Calculated properties

With DFT-r2SCAN, we obtain for Li2SbBS4 (Pmn21, No. 31) an energy above the convex hull of 58 meV atom⁻¹, a cohesion energy of 3.76 eV atom⁻¹, a density of 3.00 g/cm^3 and a formation energy per atom including spin-orbit coupling of -0.793 eV atom⁻¹.
With r2SCAN+rVV10, we obtain for Cs3ThBr7 (Cm, No. 8) an energy above the convex hull of 66 meV atom⁻¹, a cohesion energy of 3.75 eV atom⁻¹, a density of 4.18 g/cm^3 and a formation energy per atom including spin-orbit coupling of -2.014 eV atom⁻¹.